DFT results

PBEsol gives CrLiRu2 (space group Fm-3m, No. 225) (ε_biax = +1% in the (001) plane) a mean density of states in a window of roughly ±0.2 eV centred on E_F of 0.802 states/eV per atom, a mean magnitude of the group velocity on the Fermi surface of 3.504 10⁵ m/s, a strain energy of 2.385 meV/atom and a ⟨σ_∥⟩ (tension positive) of 3.142 GPa. PBE+U gives Cs2F6KMn (space group I4/mmm, No. 139) a largest local magnetic moment (spin contribution) of 3.820 μB. PBEsol gives CoF4Mn (space group Cmmm, No. 65) a density of states at the Fermi energy of 0.342 states/eV per atom, a spin polarization ratio near the Fermi energy of 100 % and a largest local magnetic moment (spin contribution) of 4.479 μB. PET-OMAD-S (machine-learned potential) predicts that AgCuInPd (space group P3m1, No. 156) has a min. optical phonon freq. at Γ (imag. as negative) of 64.06 cm⁻¹. PBE gives RbLiTaNbO6 (space group R3m) (remark: doubtful: it includes the strain energy of another functional's geometry) an E_form of -2.57 eV/atom. RPBE gives anti-NiAs-type NNb (remark: doubtful: it includes the strain energy of another functional's geometry) a relative energy (rocksalt phase = 0) of -24.57 meV/atom. r2SCAN gives SrI2 (space group Fm-3m) (+3% biaxial strain in the (001) plane, other dimensions held) a ⟨d_NN⟩ of 3.553 Å, a shortest bond length from I to its first coordination sphere of 3.553 Å and a d_max from I to its first coordination shell of 3.553 Å. Stillinger-Weber (force field) predicts that CdSSeZn (space group Pmm2, No. 25) (ε_biax = +1.6% in the (001) plane) has a volume of 24.1 A^3/atom. PBEsol gives Cd4STe3 (space group Pmm2, No. 25) an elastic Debye temperature θ_D of 170.9 K. PET-OMat-S (machine-learned potential) predicts that BN6Sc2Y3 (space group P3m1, No. 156) has a min. optical phonon freq. at Γ (imag. as negative) of -499.3 cm⁻¹. PBEsol predicts that Co2FePt (space group C2/m, No. 12) has a volume of 12.2 A^3/atom. MS2 predicts that NbP2Sc (space group Pmc21, No. 26) (remark: doubtful: it includes the strain energy of another functional's geometry) has an E_form of -0.90 eV/atom.